We ran GGA-PBEsol on the band of the N-C stretch of CH2 bonded to C and N (mixed with the rock of CH3 bonded to C; C-C stretch of CH3 bonded to C; the 3rd highest in wavenumber of 3 such; one mode per cell) at the reacting site before the step O-H* + O-Hf(NEtMe)3* → (O)2Hf(NEtMe)2* + HNEtMe (earlier: Hf(NEtMe)4 binds at O-H and loses NEtMe as HNEtMe) on a-SiO2 (4.1 OH/nm²) (cell covering 1.5 square nanometres) (remark: one small patch, and a learned potential made the glass) and found that its bond length averaged over the stretching bonds is 1.460 Å.